Task: estimate the ωB97M-V without VV10//ωB97X-D3(BJ) result for gaseous CuCl(PF3) (name: chloro(trifluorophosphine)copper).
Answer: μ 5.17 D

Task: estimate the PBE0-D3(BJ)//ωB97X-D3(BJ) result for the gas-phase dissociative electron attachment e⁻ + IrH(PF3) → IrH + PF3⁻ (remark: not checked against measurements; includes a large, rough spin-orbit shift).
Answer: E_th (thermochemical, 0 K) 2.50 eV

Task: estimate the r2SCAN+rVV10 result for an inhibitor layer of hexamethyldisilazane (bound by SiMe3(NHSiMe3) → Si2C6H18N* + ½ H2) on clean (110) facet of W (simulation cell cross-section 1.48 nm²) (remark: this method missed its lab check on layers' densities and losses; a molecule has in effect broken).
Answer: θ_sat, until sites run out or further molecules gain over 0.9 eV less than the first 2.0 molecules per nm²

Q: What does r2SCAN give for V_Nb in Nb3Al (Pm-3n, #223) (remark: the lattice has imaginary phonons in one or more functionals)?
A: The point-defect relaxation volume from a 216-site supercell calculation is -6.3 Å³ and the shortest vacancy–Nb distance is 2.38 angstrom.

Task: estimate the transition-state theory on optB88-vdW//r2SCAN+rVV10 result for the reaction Ru(PhEt)(Et-chd) → Ru(PhEt)* + Et-chd* (Ru(PhEt)(Et-chd) = (1-ethyl-1,4-cyclohexadiene)(ethylbenzene)ruthenium) at a full inhibitor layer of butylphosphonic acid (bound by BuPO3H2 → PC4H10O3* + ½ H2; 5.6 per nm²) on bare TiN(100) surface (in-plane cell area 1.78 nm², pressure of the gas 10 Pa) (remark: not checked against measurements; a structure isn't fully relaxed; a surface atom is drawn up, over an unknown barrier; from a constrained structure, not a true saddle; its electronic state is in doubt; the final products' energy is unknown; with estimated vibrations).
Answer: log₁₀ of the net reaction rate per surface site (s⁻¹) at 150 °C, side reactions ignored -124.0, log₁₀ of the net reaction rate per surface site (s⁻¹) at 250 °C, side reactions ignored -100.6 and log₁₀ of the net reaction rate per surface site (s⁻¹) at 350 °C, side reactions ignored -84.6

Task: estimate the HSE06-D3(BJ)//r2SCAN+rVV10 result for the reaction AsH2* + H* → AsH* + H2(g) (elimination from an adsorbed fragment; the group's H leaves with the other site's H) at neighbouring atoms of two dimers in one row (Si-AsH2 and Si-H) on Si(001)-(2×1):H surface, apart from the reacting sites (periodic surface cell, 2.36 nm²) (remark: not checked against measurements; its electronic state is in doubt; the path's product lies well above the lowest).
Answer: ΔE_rxn (separated products) 2.11 eV and energy required to desorb the gaseous product 0.06 eV

Q: What does RPBE//rev-vdW-DF2 give for the splitting of adsorbed SiBrCl into adsorbed SiBr and one chlorine adatom on the silicon-terminated (210) face of HfSi (axis lengths b < c < a)?
A: The activation energy (E_a) relative to the adsorbed reactant state is 0.11 eV.

Q: What does r2SCAN+rVV10 give for wurtzite-type AlN with zinc substituted on 8.33% and titanium on 8.33% of the cation sites ((0001)-oriented film at -1% biaxial strain, single Al40Zn4Ti4N48 special quasirandom structure)?
A: The average Born effective charge of Al perpendicular to the c axis is 2.59 e, the mean Z*_∥(Al), parallel to c is 2.74 e, the average Born effective charge of Zn perpendicular to the c axis is 1.74 e, the mean Z*_∥(Zn), parallel to c is 2.05 e, the average Born effective charge of Ti perpendicular to the c axis is 3.40 e and the mean Z*_∥(Ti), parallel to c is 4.04 e.

Q: What does scalar-relativistic r2SCAN give for the Y–Te pair (neutral atoms, isolated) (pair energy minus the sum of the isolated-atom energies, lowest state found) (remark: not checked against measurements)?
A: The interaction energy ΔE_int at 0.8 Å is 607.6 eV, the interaction energy ΔE_int at 0.9 Å is 382.3 eV, the interaction energy ΔE_int at 1 Å is 251.5 eV, the interaction energy ΔE_int at 1.1 Å is 170.6 eV, the interaction energy ΔE_int at 1.2 Å is 116.8 eV and the interaction energy ΔE_int at 1.3 Å is 80.07 eV.

Task: estimate the ωB97M-V/SMD//B3LYP-D4 result for the aqueous oxidation of the Si-H bond of Si(SiH3)3-H (a cluster model of silicon) by peracetic acid (3 further explicit waters, etchant at 1 mol/L, one-step oxidation) (remark: this method missed its lab check; B3LYP-D4 and ωB97M-V disagree, so the saddle may be misplaced; probably too high, as this functional overestimates saddles with a long O-O bond).
Answer: gas-phase electronic contribution to the activation free energy at 25 °C 97.5 kJ/mol, implicit solvation term in ΔG‡ (25 °C) 1.7 kJ/mol, zero-point energy contribution to the Gibbs free energy of activation at 25 °C -5.5 kJ/mol, thermal enthalpy contribution to ΔG‡ at 25 °C 2.9 kJ/mol and entropic barrier −TΔS‡ at 25 °C 47.7 kJ/mol

Q: What does rev-vdW-DF2//r2SCAN+rVV10 give for the reaction H2O(g) → O(surface) + H2(g) on initially bare Ru(10-10), after adsorbing 13.1 O per nm² (0.92 nm² cell) (remark: r2SCAN+rVV10 missed its lab check; r2SCAN+rVV10's magnetism here may be an artefact)?
A: The cumulative average reaction energy up to this coverage, starting from zero is 0.03 eV.

Task: estimate the rev-vdW-DF2 result for the elementary step C2H5* → CH3* + CH2* on CoAl(110) with mixed Al/Co termination (remark: this method missed its lab check).
Answer: activation energy (E_a) relative to the adsorbed reactant state 1.11 eV

Task: estimate the r2SCAN+rVV10 result for a surface Si atom (bonded to 3 Ge, and to O of the adsorbate; 0.5 Å below the adsorbate-free surface's top heavy atom) beside intact adsorbed hexafluoroacetylacetone (enol) on (100)-oriented Si0.5Ge0.5 with a bare surface (tilted dimers, p(2×2) superstructure) (adsorption density 0.82 nm⁻²) (remark: one random arrangement of the alloy).
Answer: minimum Si–Ge bond length 2.38 angstrom, maximum Si–Ge bond length 2.41 angstrom and length of the Si-O bond to the adsorbed species 1.70 angstrom

Task: estimate the PBEsol result for C migration by the vacancy mechanism in cubic Sc2O3 (Ia-3) (path: the lowest for long-range travel, on O's site, paired with a vacancy of O, charge 0) (remark: a rival form or path lies close; not checked against measurements).
Answer: migration volume (positive if pressure raises the barrier) 11.6 Å³, minimum ∂E_m/∂ε_biax over orientations, (001) plane, tensile strain positive -248 meV/%, strain derivative of the migration barrier for biaxial strain in the (001) plane (tensile positive), maximum over orientations -81 meV/%, minimum strain derivative of the migration barrier over orientations, uniaxial stress along [110] (tensile strain positive) -140 meV/% and largest (most positive) strain coefficient of the migration energy among orientations, under uniaxial tension along [110] -10 meV/%

Q: What does rev-vdW-DF2 on r2SCAN+rVV10 geometries give for one V atom on free-standing monolayer 1H-WSe2 with two Se vacancies, one in each face and as close as they can be (remark: not checked against measurements)?
A: The barrier to cross the sheet from its landing position is 1.73 eV.

Q: What does HSE06 on r2SCAN geometries give for an O atom (bonded to 3 Ga; 3.33 Å from the defect) at an O vacancy holding two H (charge +2; as one H on metal and a hydroxyl; the missing O was bonded to 3 Ga; nearest metals Ga at 2.0 Å, Ga at 2.2 Å, Ga at 2.6 Å, Ga at 3.2 Å and Ga at 3.4 Å) in a-InGaO (In:Ga = 1:5) (remark: such values missed their lab check; a learned potential made the glass)?
A: The ¹⁷O quadrupolar coupling constant C_Q is -4.54 MHz.